formula & symmetry & system & theory & remark & result \\
\hline
otherwise adsorbate-free Si(001)(2×1) & - & band of the Ge-H stretch of GeH bonded to three Si (one mode per cell) at the reacting site before the step Cl* + H* → HCl(g) (at neighbouring atoms of two dimers in one row (Si-Cl and Ge-H)), cell covering 2.4 square nanometres & PBEsol & - & harmonic wavenumber 2034 cm-1 \\
MoO2(C2H5)Cl* + H* → MoO2Cl* + C2H6* step on the (110) surface of Mo & - & - & rev-vdW-DF2 & this method puts whole depositions too far uphill & reaction energy (each species adsorbed separately) 0.41 eV \\
gaseous WHF2⁻ & - & triplet, anion of: difluorohydridotungsten & ωB97M-V//ωB97X-D3(BJ) & the singlet is spin-contaminated, so the true gap may differ much; a ground state's spin is unsure & electronic energy of the singlet relative to the triplet 0.09 eV \\
hexafluorobutadiene adsorbed on hydroxylated rutile SnO2(110), with 4.7 terminal OH and 4.7 bridging OH per nm² & - & coverage 0.78 per nm², intact & r2SCAN+rVV10 & not checked against measurements; electrons probably enter the slab's conduction band, so it's sensitive to the cell and method; a lower structure may have been missed; depends on the slab's thickness; a bond of the surface opens & adsorption energy (negative if bound) -0.74 eV \\
tetragonal P42/nmc ZrO2 with Tb substituting 6.25% of the cation sites and charge-compensating vacancies on 1.56% of the O sites & - & no applied stress, one SQS realization with cell contents Zr30Tb2O63 & r2SCAN & not checked against measurements & shortest edge of the pseudocubic cell 5.112 Å; middle edge of the pseudocubic cell 5.119 Å; longest edge of the pseudocubic cell 5.211 Å \\
Ru(0001)-(2×2) with 0.25 ML of O in hcp sites & - & C atom (bonded to 3 H and N; C-N 1.42 Å; one of 2 alike) of intact adsorbed ZrCp(NMe2)3, at a coverage of 0.99/nm² & PBEsol ΔSCF on r2SCAN+rVV10 geometries & its lab check passed, but had no case like this & core-level C 1s binding energy (from the Fermi level, calibrated to one measured line) 284.98 eV \\
polar o-ZrO2 with 6.25% of the cations replaced by Y and 1.56% of the O sites left vacant as compensation & - & Zr30Y2O63 SQS (one configuration), (001) film, in-plane strain -3% biaxial, single domain, long axis labelled 1, polarization axis labelled 3 with its sense taken from the fluorite parent & r2SCAN+rVV10 & not checked against measurements & elastic constant C11 441 GPa; elastic constant C22 372 GPa; elastic constant C33 413 GPa; elastic constant C23 153 GPa; elastic constant C13 147 GPa; elastic constant C12 216 GPa \\
gas-phase protolysis Ru(EtCp)(dmpd) + CH3OH → Ru(CH3O)(EtCp) + Hdmpd & - & Hdmpd: 2,4-dimethyl-1,3-pentadiene, dmpd: 2,4-dimethylpentadienyl & ωB97M-V//ωB97X-D3(BJ) & this method missed its lab check on transition metals' reaction enthalpies & reaction enthalpy at 298 K 172.2 kJ/mol; Gibbs energy of reaction at 100 °C and 1 bar 147.8 kJ/mol; Gibbs energy of reaction at 200 °C and 1 bar 142.1 kJ/mol; Gibbs energy of reaction at 300 °C and 1 bar 136.6 kJ/mol; Gibbs energy of reaction at 400 °C and 1 bar 131.2 kJ/mol \\
4H-SiC (P63mc) with B on 0.781% of the C sites (3.8×10²⁰ cm⁻³) & - & periodic array of neutral dopants, site beside 4 Si (quasi-cubic), at the undoped r2SCAN lattice, site symmetry 3m, no spin-orbit coupling & TASK on r2SCAN geometries & not checked against measurements; another form is close in energy, and other methods may prefer it; its carriers are neither clearly free nor bound & shift of the conduction band edge on doping (aligned at the host's cores) 0.022 eV; spectral weight kept by the conduction band edge 99 %; share of the conduction band edge on B 0.3 %; spin splitting of the conduction band edge (minority minus majority) 0.002 eV \\
loss of Cl⁻ from gaseous SbO2Cl⁻ to give SbO2 & - & - & ωB97M-V//ωB97X-D3(BJ) & not checked against measurements & dissociation energy at 0 K 2.34 eV \\
amorphous In-Ga-Zn oxide (In:Ga:Zn = 3:1:2) & - & O atom (bonded to 3 In and 1 Zn at 2.05 to 2.40 Å), defect-free, quenched sample 2 & r2SCAN with semicore states & such values missed their lab check; a learned potential made the glass & quadrupole coupling C_Q of ¹⁷O 4.19 MHz \\
InGaZnO4 in a low-density amorphous state at 5.53 g/cm³ & - & O atom (bonded to 1 In, 2 Ga and 1 Zn; 3.96 Å from the defect) at interstitial H (charge -1; as a hydroxyl; nearest metals In at 2.5 Å, Ga at 2.6 Å, In at 2.8 Å, In at 2.8 Å and Zn at 2.9 Å) & r2SCAN & not checked against measurements; a learned potential made the glass; it may ionize in a larger cell; metals trap two of the electrons, and in HSE06 such forms are almost never as stable as charge +1; without the cell's charged background, about 0.2 eV higher per unit of positive charge; with the core hole its sign may differ & initial-state O 1s binding-energy shift (relative to its element's mean in the defect-free film) 0.22 eV; initial-state O 1s binding-energy shift (relative to the same atom without the defect) -0.46 eV \\
adsorbate-free Ge(100) with buckled Ge-Ge dimers in a p(2×2) arrangement & - & surface Ge atom (bonded to 3 Ge, and to Cl of the adsorbate; 0.5 Å below the adsorbate-free surface's top heavy atom; one of 2 alike) beside reacted Cl2 (split into 2 × Cl (on Ge)), at a coverage of 0.78/nm² & HSE06 ΔSCF on r2SCAN+rVV10 geometries & a 3p hole stands in for the 3d one; other products may be lower & core-level Ge 3d5/2 binding energy (from the vacuum level of the adsorbate-free surface, calibrated to one measured line) 34.29 eV; core-level Ge 3d5/2 binding-energy shift (relative to the substrate's own line) 0.47 eV \\
unimolecular decomposition of the free CHBrI cation to H + CBrI⁺ & - & - & ωB97M-V//ωB97X-D3(BJ) & not checked against measurements & dissociation energy at 0 K 4.37 eV \\
isolated Re⁰–Au⁰ atom pair & - & most stable electronic state found, E = 0 for the dissociated atoms & scalar-relativistic MP2 & not checked against measurements; lacks spin-orbit coupling, which matters here & interaction energy (1.1 Å apart) 199.3 eV; interaction energy (1.2 Å apart) 125.3 eV; interaction energy (1.3 Å apart) 79.38 eV; interaction energy (1.4 Å apart) 50.49 eV; interaction energy (1.5 Å apart) 32.23 eV; interaction energy (1.6 Å apart) 20.64 eV \\
Li2AgSn & F-43m & - & PBEsol + Boltzmann transport with electron-phonon scattering & the same calculation in r2SCAN missed its lab check on Hall coefficients for a constant mean free path & ordinary weak-field Hall coefficient at 295 K (negative if electron-like) 2.42 ×10⁻¹⁰ m³/C; phonon-limited Hall mobility at 295 K 29 cm²/(V s) \\
CuInP2S6-type monolayer of CuInP2Se6 in its polar form & - & the polar form is taken with its dipole pointing up, in an applied vertical field D/ε0, positive upward, atoms held fixed, steps are vacuum above minus below, without the applied field's own drop & LDA & not checked against measurements & electrostatic potential step at -2 V/nm -799.1 mV; electrostatic potential step at -1 V/nm -243.5 mV; electrostatic potential step at -0.4 V/nm 89.9 mV; electrostatic potential step at 0 V/nm 312.1 mV; electrostatic potential step at 0.4 V/nm 534.3 mV; electrostatic potential step at 1 V/nm 867.6 mV \\
gallium mononitride & P6_3mc & Ni_i at the mixed-type threading dislocation (b = a+c), b = (1/3)⟨11-23⟩, u = [0001], gliding on (1-100), lowest-energy core of those found, linear defect density 1/(10.4 Å) & r2SCAN & - & distance from Ni to its nearest atom (in the bulk, charge +1) 1.84 Å; Löwdin charge of Ni (in the bulk, charge +1) 0.88 e; Hirshfeld moment of Ni (in the bulk, charge +1) 0.73 μB \\
MgF2(110) surface & - & top Mg atom (originally bonded to 5 F) carrying 2 NMe2 (the surface has 2 F fewer), simulation cell with a 1.58 nm² cross-section parallel to the surface & r2SCAN+rVV10 & a state may be metastable & Bader charge of the Mg atom 1.76 e; total Bader charge of the ligands -1.65 e; outward displacement of the Mg atom 0.93 Å; length of the Mg atom's shortest bond to the surface 2.04 Å; number of the Mg atom's remaining bonds to the surface 4 \\
silanol-terminated SiO2 (α-cristobalite, (101) face) with 4.9 single ≡Si–OH sites per nm² & - & N atom (in C7H11NZr; bonded to 2 C and Zr; accepting an H bond from O) of the adsorbed product of the step O-Zr(C5H5)(NMe2)2* + H → O-Zr(C5H5)(NMe2)* + HNMe2 (earlier: ZrCp(NMe2)3 binds at O-H and loses NMe2 as HNMe2), at a coverage of 0.61/nm² & HSE06 ΔSCF on r2SCAN+rVV10 geometries & its lab check passed, but had no case like this; the product may have lower forms & core-level N 1s binding energy (from the vacuum level of the adsorbate-free surface, calibrated to one measured line) 402.94 eV \\
the reaction PtF6(g) + 5/2 SiH2Cl2(g) → PtSi(s) + 3/2 SiF4(g) + 5 HCl(g) & - & - & optB88-vdW//rev-vdW-DF2 & this method missed its lab check, putting depositions too far uphill & electronic reaction energy -13.54 eV; reaction free energy with each gas at 1 bar (200 °C) -15.22 eV; reaction free energy with each gas at 1 bar (300 °C) -15.56 eV; reaction free energy with each gas at 1 bar (400 °C) -15.90 eV \\
an isolated pair of neutral V and Hg atoms & - & lowest electronic state found, spin-unrestricted & scalar-relativistic Hartree-Fock & unlike r2SCAN's & net number of unpaired spins (0.9 Å apart) 5; net number of unpaired spins (1 Å apart) 5; net number of unpaired spins (1.1 Å apart) 5 \\
gaseous ZrPhCl3⁺ & - & doublet, cation of: trichloro(phenyl)zirconium & ωB97X-D3(BJ) & - & Zr-C distance (center to ligand) 2.354 Å; Zr-Cl distance (center to ligand) 2.282 Å; smallest C-Zr-Cl angle 105 degrees; largest C-Zr-Cl angle 106 degrees; smallest Cl-Zr-Cl angle 113 degrees; largest Cl-Zr-Cl angle 114 degrees \\
solid-phase Al(NH3)Cl3 & - & molecular crystal, space group Pbca, Z = 8 & r2SCAN+rVV10//rev-vdW-DF2 & the same calculation in rev-vdW-DF2 missed its lab check on differences between like compounds & static sublimation energy (no vibrations) 113.7 kJ/mol; sublimation enthalpy at 298 K 109.2 kJ/mol \\
single bismuth atom on free-standing graphene with a triple vacancy & - & as adsorbed & r2SCAN+rVV10 & - & Bader charge of Bi 1.10 e; shortest Bi-C distance 2.19 Å \\
gaseous SrS⁺ & - & doublet, cation of: strontium monosulfide & ωB97X-D3(BJ) & - & zero-point energy 0.023 eV; harmonic wavenumber 366 cm-1 \\
the gas-phase reaction Ir(EtCp)(C2H4)2 → Ir(C2H4)2 + EtCp & - & - & a collision-limit estimate on ωB97M-V//PBE0-D3(BJ) & not checked against measurements & log10 of an upper bound on the high-pressure rate constant in s⁻¹ (200 °C) -18.4; log10 of an upper bound on the high-pressure rate constant in s⁻¹ (300 °C) -11.6; log10 of an upper bound on the high-pressure rate constant in s⁻¹ (400 °C) -6.9 \\
InP & F-43m & coherent twin boundary on (111), a rotation twin, repeated every 34 Å & HSE06 on r2SCAN geometries & not checked against measurements; a shift away from the gap comes only from the repetition & calculated band gap narrowing -0.006 eV; valence band edge relative to the perfect crystal's 0.004 eV; conduction band edge relative to the perfect crystal's 0.010 eV \\
free-standing (111) slab of nonpolar orthorhombic (Pbcn) HfO2 with 5 cation layers & - & indexed in a 4.9 × 5.7 × 5.2 Å basis, double-sided HF adsorption, 1 per side per 48 Å² cell & PBEsol on r2SCAN+rVV10 geometries & not checked against measurements; sensitive to the arrangement of H & magnitude of the difference between its faces' vacuum levels 0.00 eV \\
gas-phase reaction AlH(CH3)F → Al(CH2)F + H2 & - & - & ωB97M-V//PBE0-D3(BJ) & this method missed its lab check on main-group barriers & activation enthalpy at 298 K (one step) 319.7 kJ/mol \\
gaseous ScCl3(CO) & - & name: carbonyltrichloroscandium & ωB97X-D3(BJ) & - & zero-point energy 0.298 eV; lowest harmonic wavenumber 40 cm-1; highest harmonic wavenumber 2326 cm-1 \\
dipalladium silicide & P-62m & antisite Si on the Pd sublattice (Si_Pd), lowest among the forms found for sites of Wyckoff multiplicity 3 and point symmetry m2m & RPBE + dilute-defect thermodynamics & not checked against measurements; the crystal distorts easily, so it may depend on the cell & effective (Arrhenius) formation energy at 300 °C (stoichiometric crystal) 1.80 eV; effective (Arrhenius) formation energy at 300 °C (0.2 at.% excess Pd) 3.24 eV; effective (Arrhenius) formation energy at 300 °C (0.2 at.% excess Si) 0.98 eV \\